First-principles data

rev-vdW-DF2 run on otherwise H-terminated Si(110), band of the twist of GeH2 bonded to Ge and Si (one mode per cell) at the reacting site after the step Ge2H6(g) → Ge2H5* + H* (at two bonded surface atoms (bare Si and bare Si)), slab model with a cell area of 1.3 nm² (remark: not checked against measurements; the product may have lower forms) finished: infrared intensity per cell for polarization perpendicular to the surface = 6.8 km/mol
r²SCAN+rVV10 run on Q³ α-cristobalite SiO2(101) surface (4.9 SiOH nm⁻²), band of the Si-O stretch of OH bonded to Mo and Si (one mode per cell) at the reacting site after the step O-MoOCl3* + H → O-MoOCl2* + HCl (earlier: MoOCl4 binds at O-H and loses Cl as HCl), slab model with a cell area of 1.6 nm² (remark: not checked against measurements; the product may have lower forms; less sure, as it couples to atoms that were held) finished: infrared intensity per cell for polarization perpendicular to the surface = 25 km/mol
DFT (PBEsol) run on amorphous InGaZnO4 surface with 6.9 OH groups per nm², band of the symmetric C-H stretch of CH3 bonded to C (one mode per cell) at the reacting site after the step O-H* + ZnEt2 → O-ZnEt* + C2H6, slab model with a cell area of 1.2 nm² (remark: not checked against measurements; one small patch, and a learned potential made the glass; the product may have lower forms) finished: infrared intensity per cell for polarization perpendicular to the surface = 7.4 km/mol
DFT (PBEsol) run on β-phase Si3N4 (0001) surface with areal densities of 6.0 NH2/nm² and 6.0 NH/nm², band of the rock of NH2 bonded to two Si (one mode per cell) at the reacting site before the step N-MoCl4* + NH3 → N-MoCl3(NH2)* + HCl (earlier: MoCl5 binds at N-H and loses Cl as HCl; one surface proton had also moved), slab model with a cell area of 1.5 nm² (remark: not checked against measurements; less sure, as it couples to atoms that were held) finished: infrared intensity per cell for polarization perpendicular to the surface = 5.2 km/mol